Computed values

[HSE06] Hf5GaN4 (I4/m), at 6 GPa: density of states within about 0.2 eV of the Fermi level = 0.253 states/eV per atom
[LDA] TaW2Mo (Imm2): density of states within about 0.2 eV of the Fermi level = 0.383 states/eV per atom, mean Fermi velocity = 8.057 10⁵ m/s
[r²SCAN] ruthenium monoboride (P-6m2), +1.2% biaxial strain in the (11-20) plane: density of states within about 0.2 eV of the Fermi level = 0.263 states/eV per atom, mean Fermi velocity = 6.913 10⁵ m/s, energy relative to the unstrained cell = 6.398 meV/atom, mean in-plane stress, positive in tension = 8.325 GPa
[LDA (VWN)] LaPtAlSi2 (I4mm): density of states within about 0.2 eV of the Fermi level = 0.370 states/eV per atom
[WC] TiGeSi (Cmmm): density of states within about 0.2 eV of the Fermi level = 0.884 states/eV per atom
[rev-vdW-DF2] ordered AuBr1.5Cl0.5 (Pm): density of states within about 0.2 eV of the Fermi level = 0.723 states/eV per atom
[WC] Hf2Ta3N4 (P-3m1): density of states within about 0.2 eV of the Fermi level = 0.338 states/eV per atom
[r2SCAN+SOC] HfTa3P2 (I4mm): density of states within about 0.2 eV of the Fermi level = 0.477 states/eV per atom
[PBEsol+D3(BJ)] Sr4ZnIn (P4/mmm): density of states within about 0.2 eV of the Fermi level = 0.817 states/eV per atom
[optB86b-vdW] Ni2PdS4 (Cmmm), at 6 GPa: density of states within about 0.2 eV of the Fermi level = 0.551 states/eV per atom
[vdW-DF-cx] TiAl3-type Pd3In: density of states within about 0.2 eV of the Fermi level = 0.426 states/eV per atom, mean Fermi velocity = 6.179 10⁵ m/s
[r²SCAN] Mg2Ni3Si (R-3m): density of states within about 0.2 eV of the Fermi level = 0.368 states/eV per atom